compound	space group	system	theory	remark	only stable charge [e]
rhombohedral Sb₂Te₃	R3̄m, #166	Sc-on-Sb substitution	HSE	this method missed its lab check	0.00
ordered GeSe₀.₇₅S₀.₂₅	P1̄, #2	Si-on-Ge substitution, chemically ordered alloy, 2i lattice site, coordination shell of 1 S and 2 Se with mean radius 2.53 Å	HSE	-	0.00
ordered In₀.₅Al₀.₅P	P4̄m2, #115	Er-on-Al substitution	r2SCAN with HSE06 band edges	-	0.00
zinc-blende CdS	F-43m	Se on S's site	HSE	-	0.00
ordered Ga₀.₅Al₀.₅Sb	P4̄m2, #115	B-on-Ga substitution, atomically ordered alloy	HSE	-	0.00
ordered Ga₀.₂₅Al₀.₇₅P	P4̄3m, #215	As-on-P substitution, atomically ordered alloy	HSE	-	0.00
ordered In₀.₂₅Al₀.₇₅P	P4̄3m, #215	B-on-In substitution, atomically ordered alloy	HSE	-	0.00
ordered Mg₀.₁₂₅Zn₀.₈₇₅Se	F4̄3m, #216	Mn-on-Zn substitution, ordered compound, not a random alloy, Wyckoff site 4b, 4 × Se at d_avg = 2.47 Å	DD-RSH-CAM	this method missed its lab check	0.00